ZrCo6Si2Ge4 in P-6m2 | RPBE (remark: doubtful: it includes the strain energy of another functional's geometry) | E_mix (ref. ZrCo6Ge6 and ZrCo6Si6, both P6/mmm): -1.649 meV atom⁻¹